Calculated properties

O at the Σ19 (331)[1-10] symmetric tilt grain boundary in fcc Cu, interstitial, 3.59 solute atoms/nm²
functional: LAK + Landauer transport
remark: the same calculation in r2SCAN missed its lab check on pure metals' clean boundaries; the solute changed the boundary's structure; may not be converged
RA_doped − RA_clean: 0.151 fΩ m²
AR: 0.415 fΩ m²
R̄: 32.4 %
Landauer conductance per unit area: 0.7811 ×10¹⁵ S/m²

W at the bcc Mo Σ19(116)[1-10] STGB, substituted for Mo, areal solute concentration 1.63 atoms/nm²
functional: PBEsol + Landauer transport
remark: the same calculation in r2SCAN missed its lab check on pure metals' clean boundaries; the solute hardly binds there; the solute's site lies off the boundary plane; may not be converged
RA_doped − RA_clean: 0.016 fΩ m²
AR: 0.836 fΩ m²
R̄: 51.5 %
Landauer conductance per unit area: 0.6165 ×10¹⁵ S/m²

Mn at the symmetric tilt GB in hcp Ru with boundary plane (11-22) and tilt axis [1-100], substituted for Ru, areal solute concentration 4.23 atoms/nm²
functional: r2SCAN + Landauer transport
remark: this method missed its lab check on pure metals' clean boundaries; the functionals differ widely on the added resistance; what a magnetic solute adds depends strongly on the functional; may not be converged
RA_doped − RA_clean: 0.189 fΩ m²
AR: 0.581 fΩ m²
R̄: 49.4 %
Landauer conductance per unit area: 0.8501 ×10¹⁵ S/m²